We ran DFT (PBEsol) on YAlF6 (Fm-3m) (remark: doubtful) and found that its orientationally averaged effective hole mass (harmonic average) is 3.772 m_0. When Zn4STe3 (P3m1) is calculated with PBEsol+U, the orientationally averaged effective hole mass (harmonic average) is 0.263 m_0. When Pb2TiF8 (C2/m) is calculated with DFT-LDA, the orientationally averaged effective hole mass (harmonic average) is 1.059 m_0, the Hill shear modulus is 17.81 GPa, the E_VRH is 49.84 GPa and the VRH Poisson's ratio is 0.399. When Sn6S3Te2Se (Cm, no. 8) is calculated with HSE06 hybrid DFT, the orientationally averaged effective hole mass (harmonic average) is 0.106 m_0.